First-principles data

formula; case; method; remark; result
interstitial O near the Si₂N₂O/Si(001) interface; a-Si₂N₂O at 4.4 Å from interface 1, q = 0 with 2 bonded Si, q = -2 with 3 bonded Si, Fermi level at EV(Si), against gas-phase O₂ molecules; HISS; "one site in one model; not checked against measurements"; formation energy (charge -1) 0.90 eV
product-side complex on the gas-phase ligand-exchange pathway from Co(CH₂CHCH₂)(CO)₃ + SiH₂I₂ to CoI(CO)₃ + SiH₂ICH₂CHCH₂; 2S+1 = 1; ωB97X-D3(BJ); -; "entropy at 298 K and 1 bar relative to the separated reactants -175.0 J/(mol K); C-I distance (additional bond between the two reactants) 2.97 Å; C-I Mayer bond order (additional bond between the two reactants) 0.12; total Hirshfeld charge on the first reactant's atoms 0.16 e"
tungsten film growth reaction W(CO)₆(g) + 6 N₂O(g) → W(s) + 6 CO₂(g) + 6 N₂(g); -; ωB97M(2) with measured sublimation enthalpies; the same calculation in ωB97M-V missed its lab check; reaction enthalpy at 298 K -19.33 eV
(101)-oriented alpha-cristobalite SiO₂ with 4.9 Q3 Si-OH surface sites per nm²; "band of the bend of OH bonded to Si (mixed with the Si-O stretch of OH bonded to Si; one mode per cell) at the reacting site before the step O-HfCl3* + MeOH → O-HfCl2(OMe)* + HCl (earlier: HfCl4 binds at O-H and loses Cl as HCl), in-plane cell area of 1.6 nm²"; DFT (PBEsol); "not checked against measurements; rough, from few k-points"; infrared intensity (per cell, summed over both in-plane directions) 210 km/mol
unpassivated diamond (100) 2×1 with symmetric dimers; O atom (bonded to C, and to C of the surface) of intact adsorbed acetic acid, at a coverage of 0.99/nm²; r2SCAN on r2SCAN+rVV10 geometries; "a lower magnetic state wasn't used; at best metastable, as a reacted form is lower"; "Bader charge of O (ground state) -1.02 e; Bader charge of O (with the core hole, counting its charge) -0.61 e; adsorbate's gain of Bader electrons with the core hole (which overstates the charge transfer) 0.43"
Mo(110) (clean); band of the W-F stretch of F bonded to Mo and W (2 modes per cell) at the reacting site after the step WF6 → WF5* + F*, in-plane cell area of 1.1 nm²; DFT (PBEsol); the product may have lower forms; mean length of the stretching bonds 1.981 Å
amorphous In-Ga-Zn oxide (In:Ga:Zn = 2:3:1); "H atom (neighbours In at 1.92 Å (which has 5 O), In at 1.92 Å (5 O); nearest O at 2.51 and 2.60 Å) at interstitial H (charge -1; as H on metal; nearest metals In at 1.9 Å, In at 1.9 Å, In at 2.8 Å, Ga at 3.0 Å and Ga at 3.1 Å)"; LAK on r2SCAN geometries; "such values missed their lab check, which had only other elements; a learned potential made the glass; usually not the lowest form at this charge; includes a lasting rearrangement of the glass"; "quadrupole coupling C_Q of ²H 0.064 MHz; field-gradient asymmetry η 0.13"
cyclo[CH(SiH)CHCHCHCH]* → (Cp)* + SiH* on the Mo/Si-terminated tetragonal MoSi₂(110) surface; -; harmonic transition-state theory on optB88-vdW//rev-vdW-DF2; the same calculation in rev-vdW-DF2 missed its lab check on barriers; "log10 of the forward rate constant in s⁻¹ (200 °C) 6.7; log10 of the forward rate constant in s⁻¹ (300 °C) 8.0; log10 of the forward rate constant in s⁻¹ (400 °C) 8.9; log10 of the backward rate constant in s⁻¹ (300 °C, per site at unit coverages) 8.0"
OH⁻ attack, with N(CH₃)₄⁺, on the Si-Si bond of SiH₂-Si in water, at an edge site of a ten-atom Si cluster capped with H that models a Si(100) surface; 3 additional explicit water molecules, 1 M preassociated etchant, associative pathway; LC-ωPBE-D3(BJ)/SMD//B3LYP-D4; this method missed its lab check; "Gibbs energy barrier at 25 °C (largest rise from the reactants or any minimum reached first) 56.7 kJ/mol; log10 of the Eyring rate per bond in s⁻¹ (25 °C, 1 mol/L of preassociated etchant) 2.9"
H loss from adsorbed NH₃ to give NH₂* and H* on Rh(211) after preadsorption of 1.7 C5H5 per nm²; in-plane cell area 1.78 nm²; r2SCAN+rVV10//rev-vdW-DF2; "the same calculation in rev-vdW-DF2 missed its lab check on clean surfaces' barriers; the search may have missed a lower arrangement of the layer; the slab's lower magnetic state isn't used"; "activation barrier from the adsorbed reactant 0.81 eV; reverse activation barrier from the separately adsorbed products 1.40 eV"
A-lanthanum oxide; pair made of an O interstitial and an Y dopant on a La site (Oᵢ–Y_La), most favourable atomic arrangement for each defect charge; DFT (r2SCAN); not checked against measurements; "relaxation volume (charge -2, Fermi level at the valence band top) 16.8 Å³; relaxation volume (charge -2, Fermi level at the conduction band bottom) 16.2 Å³; slope of the formation energy with tensile biaxial strain in the (001) plane (charge -2, Fermi level at the valence band top) -129 meV/%; slope of the formation energy with tensile strain under uniaxial stress along [100] (charge -2, Fermi level at the valence band top, minimum over orientations) -31 meV/%; slope of the formation energy with tensile strain under uniaxial stress along [100] (charge -2, Fermi level at the valence band top, maximum over orientations) -12 meV/%"
Si dangling bond with three N back-bonds where P replaces the Si, near the Si₃N₄/Al₀.₂₅Ga₀.₇₅N interface on the polar faces; 1.0 Å into amorphous Si₃N₄ from interface 2 (N face, (000-1), of Al₀.₂₅Ga₀.₇₅N); DFT (r2SCAN); "one site in one model; not checked against measurements"; passivation reaction energy (negative if exothermic) exchanging atoms with black P and Si (Fermi level at mid-gap of Al0.25Ga0.75N) 1.94 eV